DFT results

r²SCAN run on SrInAgSSe2 (space group Cmcm) finished: effective mass of electrons = 0.13 m_0
r²SCAN run on Ti3Rh2Cu2Al (space group Pmm2) finished: volume per atom = 14.6 Å³/atom
r²SCAN run on Ba2Mg4GaSn3 (space group P-4m2) finished: lattice parameter a = 4.826 Å, unit-cell edge length c = 12.19 Å, mass per unit volume = 4.665 g/cc, mean distance to the closest neighbouring atom = 3.041 Å, shortest center-to-vertex distance in the Ga coordination polyhedron = 2.881 Å, distance from gallium to the furthest atom in its first coordination sphere = 2.881 Å
HSE run on KTlO (space group C2/m) finished: computed minimum direct energy gap = 2.580 eV
rev-vdW-DF2 run on VTe2 (space group R3m), at 1 GPa finished: electronic density of states near the Fermi level (within about 0.2 eV) = 0.519 states/eV per atom, mean magnitude of the group velocity on the Fermi surface = 2.493 10⁵ m/s, spin polarisation near the Fermi level = -46.15 %, highest spin magnetic moment among all atomic sites = 0.810 μ_B
OFR2 run on Au2ZnGa3 (space group P-4m2) (remark: doubtful: it includes the strain energy of another functional's geometry) finished: ΔE relative to the Pn-3m configuration = 0.436 meV/atom
HSE run on KMgBiI6 (space group P312), +0.5% biaxial strain in the (0001) plane finished: volume per atom = 45.5 Å³/atom
PET-OMat-S (machine-learned potential) run on FeCoNi2 (space group I4/mmm), biaxial ε_∥ = -1.2%, (001) plane finished: E_strain = 3.007 meV/atom, average of the two in-plane principal stresses (tension taken as positive) = -3.799 GPa
r²SCAN run on Lu3GeS2 (space group C2/c) finished: electronic density of states near the Fermi level (within about 0.4 eV) = 0.237 states/eV per atom
PET-MAD-S 1.6 (machine-learned potential) run on MgPb3S3Se (space group R3m) finished: lowest zone-centre optic mode frequency (negative when imaginary) = 37.45 cm-1
GGA-PBEsol run on Hf4Si2CN (space group P-3m1) finished: electronic density of states near the Fermi level (within about 0.2 eV) = 0.330 states/eV per atom, G_H = 112.7 GPa, Young's modulus E in the Hill approximation = 280.1 GPa, elastic stiffness constant C11 = 297.9 GPa, elastic stiffness constant C12 = 99.18 GPa, elastic stiffness constant C13 = 131.8 GPa
HSE06+D3(BJ) run on C2H6Br5SeTa (space group Cmc21) finished: computed band gap E_g = 2.90 eV